crystal & symmetry & system & theory & remark & result \\
\hline
tetragonal tantalum gallium silicide Ta5GaSi2 & I4/mcm, tetragonal & Si(Ga) (q = 0) defect, 32-atom cell & SCAN+rVV10 & - & average DOS within approximately ±0.4 eV of the Fermi level 0.278 states/eV per atom \\
trigonal rubidium sodium lead arsenide RbNaPb2As2 & P3m1, trigonal & (11-20) surface plane, 8.5 Å film & HISS & - & computed band gap 0.7 eV \\
BaCaGa & P4/nmm & (101) surface, 4.3 Å film & vdW-DF3-opt2 & - & average DOS within approximately ±0.2 eV of the Fermi level 1.558 states/eV per atom \\
PtTa2S2Se4 & - & ultrathin sheet & SOGGA & doubtful & work function 5.2 eV \\
hexagonal Ca3STe2 & P63/mmc, hexagonal & (10-10) surface plane, 3.7 Å film & HSE06 hybrid DFT & - & E_surf 0.6 J/m² \\
tetragonal BaPdCuGa2 intermetallic & P4/nmm, tetragonal & (110) surface plane, 8.7 Å film & DFT (PBEsol) & - & work function 3.3 eV \\
rhombohedral WSi4C5 & R3m, rhombohedral & Nb(W) defect, 1 in 4 & mBEEF & - & average DOS within approximately ±0.4 eV of the Fermi level 0.195 states/eV per atom \\
triclinic BiInSb2Te6 & P1, triclinic & Va(Sb) (q = 0) defect (site 2 of 2), 30-atom cell & rVV10 & - & average DOS within approximately ±0.4 eV of the Fermi level 0.637 states/eV per atom \\
tetragonal rhodium silicide Rh3Si & I4/mcm, tetragonal & In(Si) defect, 1 in 8 & MACE-MPA-0 (machine-learned potential) & - & substitution energy E_sub 2.0 eV \\
MnP-type PdSi & Pnma, orthorhombic & (110) surface plane, 8.7 Å film & r2SCAN meta-GGA & - & work function 4.6 eV \\
hexagonal Sc6ZnBi2 intermetallic & P-62m, hexagonal & Zn(Bi) (q = 0) defect, 27-atom cell & HSE06 hybrid DFT & - & average DOS within approximately ±0.4 eV of the Fermi level 0.881 states/eV per atom \\
MgCd2Zn3Te6 & Cm & neutral Cd vacancy (site 1 of 2), 36-atom cell & DFT (PBEsol) & doubtful & cell spin magnetic moment 0.419 μB; highest spin moment of any atom 0.060 μB \\